- Cs$_2$Cu$_2$HfSe$_4$ (P1, no. 1): r²SCAN (remark: doubtful) hole effective mass m$_h$* harmonically averaged over directions 0.985 m0
- CuCa2GaTe4 (I-42m): r²SCAN hole effective mass m$_h$* harmonically averaged over directions 1.269 m0
- C$_6$H$_2$B$_2$Cl$_2$O$_4$ (P$\bar{1}$, no. 2): BEEF-vdW (remark: doubtful) hole effective mass m$_h$* harmonically averaged over directions 2.181 m0
- Sc$_4$In$_3$N$_7$ (I4/mmm, no. 139), biaxially strained by -1% in the (001) plane: r²SCAN hole effective mass m$_h$* harmonically averaged over directions 0.491 m0, elastic strain energy 3.085 meV/atom, ⟨σ$_∥$⟩ (tension positive) -3.939 GPa
- Pb$_4$MgS$_3$Se$_2$ (I4mm, no. 107), applied [100]–[001] shear of +1.5%: r²SCAN (remark: doubtful: the cells may differ in a second way, such as a distortion that only some of them made, so their differences needn't come from the stated change) hole effective mass m$_h$* harmonically averaged over directions 0.295 m0, elastic strain energy -1.060 meV/atom, stress in shear 0.010 GPa
- CO$_2$ (Pnma, no. 62): r2SCAN+D3(BJ) hole effective mass m$_h$* harmonically averaged over directions 3.674 m0
- InAl$_5$As$_3$P$_3$ (P3m1, no. 156), under uniaxial strain of -2.25% in the [11$\bar{2}$0] direction: r²SCAN hole effective mass m$_h$* harmonically averaged over directions 0.315 m0, elastic strain energy 4.396 meV/atom, uniaxial stress (tension positive) -2.801 GPa
- ordered Mg$_{0.2}$Zn$_{0.8}$S$_{0.2}$Te$_{0.8}$ (I$\bar{4}$m2, no. 119), under uniaxial strain of +4.5% in the [110] direction: LDA hole effective mass m$_h$* harmonically averaged over directions 0.226 m0
- Sr$_2$SiO$_4$ (I4/mmm, no. 139): TM hole effective mass m$_h$* harmonically averaged over directions 1.163 m0
- CoAsO$_4$ (P2/m, no. 10): r²SCAN hole effective mass m$_h$* harmonically averaged over directions 3.959 m0
- Ba2La2O5 (P21/c), -0.75% biaxial strain in the (001) plane: r²SCAN (remark: doubtful) hole effective mass m$_h$* harmonically averaged over directions 3.804 m0
- ScAgSe$_2$ (R$\bar{3}$m, no. 166): PBEsol hole effective mass m$_h$* harmonically averaged over directions 0.236 m0
- RuO$_4$ (C2/c, no. 15), at p = 3 GPa: r2SCAN+D3(BJ) (remark: doubtful) hole effective mass m$_h$* harmonically averaged over directions 1.819 m0
- NaP$_3$O$_4$Br$_2$ (Amm2, no. 38): r²SCAN (remark: doubtful) hole effective mass m$_h$* harmonically averaged over directions 0.816 m0
- Ba$_2$Mg$_2$PBiO (Cm, no. 8): LDA (remark: doubtful) hole effective mass m$_h$* harmonically averaged over directions 0.296 m0
- wurtzite ZnSe (P6$_3$mc, no. 186), uniaxial ε_[11$\bar{2}$0] = +3%, ε$_⊥$ = 0: SOGGA11 hole effective mass m$_h$* harmonically averaged over directions 0.309 m0, elastic strain energy 4.938 meV/atom, uniaxial stress (tension positive) 2.488 GPa; vs measured: unstrained ZnSe (phase not stated): hole mass 0.6 m_e (300 K, zincblende and wurtzite not distinguished)
- ordered Sr$_{0.75}$Ca$_{0.25}$O$_3$ (C2, no. 5): PBEsol hole effective mass m$_h$* harmonically averaged over directions 2.147 m0
- Ca3SeTe2 (P-3m1), on the lattice of Ca3STe2: PBEsol hole effective mass m$_h$* harmonically averaged over directions 0.320 m0, G$_{VRH}$ 30.56 GPa, E$_{VRH}$ 76.51 GPa, stiffness matrix element C11 89.35 GPa, stiffness matrix element C12 27.40 GPa
- YScGa$_2$N$_4$ (I$\bar{4}$m2, no. 119): r²SCAN hole effective mass m$_h$* harmonically averaged over directions 0.531 m0, median of the optical transition energies 5.934 eV
- LaLuSc$_2$Se$_6$ (P3m1, no. 156): PBEsol (remark: doubtful: the cell's symmetry or starting geometry may have kept it from a lower structure) hole effective mass m$_h$* harmonically averaged over directions 0.268 m0
- LaYSn2Sb2O12 (P31m), +1.5% biaxial strain in the (0001) plane: r²SCAN (remark: doubtful) hole effective mass m$_h$* harmonically averaged over directions 3.084 m0
- CsSbTe2 (R3m), +1.2% shear strain between [0001] and [11-20]: HSE06 (remark: doubtful) hole effective mass m$_h$* harmonically averaged over directions 1.313 m0
- CuAg$_2$NbS$_3$Te (Cc, no. 9): PBEsol hole effective mass m$_h$* harmonically averaged over directions 0.634 m0, relative energy taking the Cm atomic ordering with 67% unlike-species pairs as zero 11.26 meV/atom
- Rb$_2$GeClBr$_5$ (I4mm, no. 107), biaxially strained by +2.4% in the (001) plane: GLLB-SC (remark: doubtful) hole effective mass m$_h$* harmonically averaged over directions 1.585 m0